DFT results

When a free-standing (001) slab of polar orthorhombic (Pca21) HfO2 with 6 cation layers (polar axis c, each side gains 3 H2O for every 26 Å² cell, face names follow the film's polarization when cut) is calculated with r2SCAN+rVV10 (remark: not checked against measurements; the film left that phase as it relaxed, and what it became depends on the search), the mean Bader charge of H2O bound to no cations (at the polarization's negative face) is 0.02 e.